formula  symmetry  case  theory  remark  substitution energy [eV]
C1b MnCoSb  -  Ag_Co, 1/8 substitution  PBEsol  doubtful: it includes the strain energy of another functional's geometry  1.23
WMoGeSi3  P4mm  Re_Mo, 1/4 substitution  LDA  -  0.64
TaSnSe4  P2/m  Ga_Sn, 1/4 substitution  PET-OMat-S (machine-learned potential)  doubtful: it includes the strain energy of another functional's geometry  0.04
TiS2  I4_1/amd  Nb_Ti, 1/8 substitution  PBEsol  -  0.75
Rb3TaO8  I-42m  N_O (site 1 of 2), 1/16 substitution  SevenNet-l3i5+D3(BJ) (machine-learned potential)  -  2.47
Hf2Mo2C3  R3m  Fe substituting for Mo (3-fold site), 1 in 8  MACE-MPA-0 (machine-learned potential)  -  0.89
γ-Ge3N4  -  Se_N, 1/16 substitution  PET-OMAD-S (machine-learned potential)  -  3.41
BeCdSn2P4  I-4  In_Sn (site 1 of 2), 1/8 substitution  PET-OMat-S (machine-learned potential)  -  0.21
Li4CuFeCl8  C2/m  Zn_Li (site 2 of 2), 1/8 substitution  PBEsol  -  1.74
GeSi3O8  C2  Al_Si (site 1 of 2), 1/6 substitution  PET-OMat-S (machine-learned potential)  -  2.32
TaV4Cr  F-43m  Zr_Ta, 1/4 substitution  PET-OMat-S (machine-learned potential)  -  0.56
ZrCo2  Fd-3m  Sc substituting for Zr, 1 in 8  PET-OMAD-S (machine-learned potential)  -  -0.07
In4TeSe2S  P3m1  Cl_Se (site 2 of 2), 1/8 substitution  PBE+D3(BJ)  -  0.15
CdHgTe2  R3m  Sb_Hg, 1/7 substitution  PBE  doubtful  1.26
In2Ga3AlN6  P3m1  C_N (site 2 of 6), 1/18 substitution  r²SCAN  -  3.82
CdZn2O3  P3m1  Ga substituting for Cd, 1 in 4  PBE+D3(BJ)  doubtful: it includes the strain energy of another functional's geometry  -2.07
InAl3O6  R3  Zr_Al (site 1 of 3), 1/12 substitution  LDA  doubtful: it includes the strain energy of another functional's geometry  1.14
MgCu3S2Se2  P3m1  Bi_Mg, 1/4 substitution  PBEsol  -  2.16
proustite (Ag3AsS3)  -  Si_As, 1/4 substitution  PET-OMat-S (machine-learned potential)  -  0.00
Mo2SSe3  P3m1  Cl_S, 1/4 substitution  MACE-MPA-0+D3(BJ) (machine-learned potential)  -  0.41
In2Ga2AlSb5  C2  Cd_Ga (site 2 of 2), 1/6 substitution  r²SCAN  -  0.55
CsRb3H4  Pm-3m  K_Cs, 1/4 substitution  PBE+D3(BJ)  doubtful: it includes the strain energy of another functional's geometry  0.01
Ba3SrNb2O9  P-3m1  La substituting for Ba (12-fold site), 1 in 6  PBEsol  -  0.32
tetragonal SrC2  I4/mmm  Ba substituting for Sr, 1 in 8  rVV10  -  0.38